Simulation summary

* a-InGaZnO4 (low density, 5.24 g/cc), Zn atom (bonded to 4 O; 3.72 Å from the defect) at an O vacancy (charge +2; the missing O was bonded to 2 Ga and 1 Zn; nearest metals Ga at 1.8 Å, Ga at 2.0 Å, Zn at 2.3 Å, Zn at 3.0 Å and Zn at 3.7 Å): LAK on r2SCAN geometries (remark: such values missed their lab check; a learned potential made the glass; includes a lasting rearrangement of the glass) quadrupole coupling C_Q of ⁶⁷Zn -16.5 MHz